Task: estimate the HSE result for a neutral Pd-on-Ag antisite defect in Ag3 Pd1 in P63/mmc, No. 194 (supercell size: 24 atoms) (remark: doubtful).
Answer: DOS within ~0.4 eV of EF 0.247 states/eV per atom

Task: estimate the SOGGA result for Co1 Hf4 P1 in P4/mcc, No. 124.
Answer: DOS within ~0.4 eV of EF 0.896 states/eV per atom

Task: estimate the rev-vdW-DF2 result for Ti5Si3 (pentatitanium trisilicide) in I4/mcm, No. 140.
Answer: DOS within ~0.4 eV of EF 1.065 states/eV per atom

Task: estimate the r²SCAN result for Sn at the Ga position in Ga1 Sc1 Zn2 in P4/mmm, No. 123 (1 of 8 replaced).
Answer: DOS within ~0.4 eV of EF 0.477 states/eV per atom

Task: estimate the PBEsol+SOC result for cubic perovskite BaMoO3 in Pm-3m, No. 221.
Answer: DOS within ~0.4 eV of EF 0.390 states/eV per atom

Task: estimate the HSE result for ordered In0.75Ga0.25Te in Cmmm, No. 65.
Answer: DOS within ~0.4 eV of EF 0.370 states/eV per atom

Task: estimate the vdW-DF3-opt1 result for a neutral Zr-site vacancy (9-fold site) in Ru1 Si1 Zr1 in Cc, No. 9 (supercell size: 36 atoms).
Answer: DOS within ~0.4 eV of EF 0.438 states/eV per atom

Q: What does r²SCAN give for a neutral Ir-on-Pd antisite defect (next to 12 Pd) in Ir1 Pd7 in Fm-3m, No. 225 (supercell size: 32 atoms)?
A: The DOS within ~0.4 eV of EF is 1.503 states/eV per atom.

Task: estimate the BEEF-vdW result for Se at the S position (site 3 of 7) in Hf2 S7 Te1 Zr2 in Pm, No. 6 (1 of 14 replaced).
Answer: DOS within ~0.4 eV of EF 0.162 states/eV per atom

Task: estimate the GGA-PBEsol result for Cr at the Ru position in F6 Pd1 Ru1 in R-3, No. 148 (1 of 4 replaced).
Answer: DOS within ~0.4 eV of EF 0.573 states/eV per atom, spin polarization P close to the Fermi level -27.99 %, net spin magnetization integrated over the cell 1.392 μ_B and maximum site-projected spin moment 1.915 μ_B

Q: What does r²SCAN+rVV10 give for VMnIrNi in Pmmm (remark: doubtful)?
A: The DOS within ~0.4 eV of EF is 0.775 states/eV per atom, the spin polarization P close to the Fermi level is -31.74 % and the maximum site-projected spin moment is 3.358 μ_B.

Task: estimate the r²SCAN+rVV10+SOC result for a neutral Y-on-Pt antisite defect (site 4 of 4) in Ca1 Pt8 Y3 in P3m1, No. 156 (supercell size: 36 atoms).
Answer: DOS within ~0.4 eV of EF 0.559 states/eV per atom